Calculated properties

| crystal | system | method | remark | log10 of the first-order rate constant for reaction of the adsorbed species, in s⁻¹, at 250 °C |
|---|---|---|---|---|
| amorphous Si3N4, surface groups: 4.3 NH2/nm² + 4.3 NH/nm² | reaction Ta(NtBu)(NMe2)3 → TaC10H27N4* (in which the surface's N-Si bond parts; Ta(NtBu)(NMe2)3 = (tert-butylimido)tris(dimethylamido)tantalum), 1.16 nm² supercell, gas pressure 10 Pa | transition-state theory on rev-vdW-DF2//r2SCAN+rVV10 | this method missed its lab check on sticking probabilities; crowded by its periodic images; its edge-sharing tetrahedra may be unusually reactive; one patch of a glass that a learned potential made; the slab has a lower form; with estimated vibrations | -0.5 |
| amorphous SiO2 with 4.1 OH/nm² | reaction [C5H13O2Si]* + Ru(PhEt)(Et-chd) → [C5H13O2Si]Ru(PhEt)* + Et-chd (Ru(PhEt)(Et-chd) = (1-ethyl-1,4-cyclohexadiene)(ethylbenzene)ruthenium) at a full inhibitor layer of trimethoxy(propyl)silane (bound by Si(nPr)(OMe)3 + H* → SiC5H13O2* + CH4O; 2.8 per nm²), less one molecule per cell,, 1.45 nm² supercell, gas pressure 10 Pa | transition-state theory on rev-vdW-DF2//r2SCAN+rVV10 | not checked against measurements; from a constrained structure, not a true saddle; one patch of a glass that a learned potential made; the constraint may raise the top; the products lie above the transition state; the slab has a lower form; with estimated vibrations | -17.9 |